DFT results

crystal	symmetry	case	method	remark	result
VFe₈	I4/mmm	biaxial ε_∥ = +1.5%, (001) plane	PBEsol	doubtful	electronic DOS in a window of about ±0.2 eV centered on the Fermi energy 0.694 states/eV per atom; degree of spin polarisation around E_F 23.11 %; maximum local spin moment 2.216 Bohr magnetons; energy difference ΔE with respect to the unstrained lattice 4.428 meV atom⁻¹; average of the two in-plane principal stresses (tension taken as positive) 4.458 GPa
PtAg	Fd-3m	-	EAM (force field)	-	volume per atom 15 Å^3/atom
WSn₃S₄Se₄	R3m	-	PBEsol	-	electronic DOS in a window of about ±0.4 eV centered on the Fermi energy 0.431 states/eV per atom
CsK2AsO4	I-42m	+0.5% uniaxial strain along [110]	PBEsol	-	computed minimum direct band gap 3.516 eV